Computed values

The ligand transfer F* + AlCl(CH3)2 → Cl* + AlF(CH3)2, which hands Cl to a top Ga atom (originally bonded to 3 F and 2 O; already with 2 Cl in place of as many F) on fluorinated beta-Ga2O3(010), 11.6 F/nm² (1.37 nm² supercell) was studied in r²SCAN+rVV10 (remark: not checked against measurements; other bonds change too; the ligand ends on another atom; the surface is metastable, as it has a lower form), where its ΔE_rxn from the most strongly bound state found to the separated products equals 2.35 eV.
A free-standing 0.42 nm thick (10-10) film of Ni2Al3 in P-3m1, no. 164 (thickness 4 atomic layers, two Al-terminated surfaces, T = 300 K, I ∥ [1-210], resolved by atomic-sphere weights) was studied in DFT (r2SCAN) (remark: very sensitive to the Fermi level), where its fraction of the ballistic conductance carried by layer 1 from the top (Al) equals 12.0 % and its relative contribution of atomic layer 2 from the top (aluminum and nickel) to the ballistic conductance equals 38.0 %.
A Zr atom (bonded to 4 Cl, and to 3 F of the surface) of intact adsorbed ZrCl4 on HfO2(-111) (monoclinic, fluorinated, F coverage 18.3 nm⁻²) (coverage 0.76 × 10¹⁴ cm⁻²) was studied in r²SCAN ΔSCF on r²SCAN+rVV10 geometries (remark: not checked against measurements; the surface is metastable, as it has a lower form; partly dissociated, with a bond stretched by over 18%; less sure for a transition metal in a compound), where its Zr 3d5/2 core-level shift with respect to Zr bound to 4 Cl atoms in gaseous ZrCl4 equals -0.49 eV, its Zr 3d5/2 BE shift, initial-state part (reference: Zr bonded to 4 Cl in gas-phase ZrCl4) equals 0.40 eV and its core-hole screening part of the Zr 3d5/2 CLS relative to Zr coordinated to 4 Cl in an isolated ZrCl4 molecule equals -0.89 eV.
Within r²SCAN on HSE06 geometries, a complex of O-site N and Zr-site Y (N_O–Y_Zr) in zircon (ZrSiO4) (charge 0, spin 1, about Cs symmetry, nucleus: Zr with 7 O at 2.06 to 2.30 Å and 1 N at 2.26 Å, 2.26 Å from the atom with the most spin) (remark: the isotropic part is numerically unsure by about 3 MHz; the isotropic part lacks core polarization; in a test radical the isotropic part was over 25% off the all-electron value) is found to have a ⁹¹Zr Fermi contact term A_iso of 10.4 MHz.
Within DFT (r2SCAN), an O atom (bonded to 2 In and 1 Ga; 3.86 Å from the defect) at an O vacancy (charge +2; the missing O was bonded to 1 In and 2 Ga; nearest metals Ga at 1.9 Å, Ga at 2.1 Å, In at 2.1 Å, In at 3.3 Å and Ga at 3.5 Å) in amorphous InGaZnO_x (In/Ga/Zn molar ratio 3/2/1) (remark: such values missed their lab check; a learned potential made the glass; includes a lasting rearrangement of the glass; the sign means little, as η is near 1) is found to have a NQCC C_Q for ¹⁷O of 5.55 MHz and a quadrupolar asymmetry parameter η_Q of 0.98.
Within RPBE, Al3Sc in Pm-3m, no. 221 (L1_2 ordered cubic structure, compression along [100] under uniaxial stress (other components relaxed)) (remark: not checked against measurements) is found to have a compressive σ_ideal (Cauchy stress, first peak) of 16.5 GPa and an engineering compression strain ε_peak corresponding to the peak stress of 11.4 %.
Within hybrid DFT (HSE06), Sb-site Sr (Sr_Sb) in antimonselite (Sb2Se3) (Wyckoff position 4c, 6-fold coordinated by Se, mean distance 2.95 Å, elemental reservoirs) (remark: not checked against measurements) is found to have a defect formation energy E^f for a mid-gap Fermi level of -3.66 eV, a most stable charge state with the Fermi level at midgap of -1 e, a ΔE_f(q = +1) with the Fermi energy at the VBM of -3.69 eV and a ΔE_f(q = -1) with the Fermi energy at the VBM of -2.94 eV.
An O atom (bonded to 2 Ga and 1 Zn; 3.76 Å from the defect) at an O vacancy holding one H (charge +1; as H on metal; the missing O was bonded to 3 Ga; nearest metals Ga at 1.8 Å, Ga at 2.1 Å, Ga at 2.9 Å, Ga at 3.1 Å and Ga at 3.7 Å) in amorphous Ga-Zn mixed oxide with a molar Ga-to-Zn ratio of 5:1 was studied in DFT (r2SCAN) (remark: not checked against measurements; a learned potential made the glass; includes a lasting rearrangement of the glass; without the cell's charged background, about 0.2 eV higher per unit of positive charge; with the core hole its sign may differ), where its initial-state chemical shift of the O 1s binding energy from its mean in the defect-free film equals -0.36 eV and its initial-state O 1s core-level binding energy shift relative to the same atom in the defect-free structure equals -0.07 eV.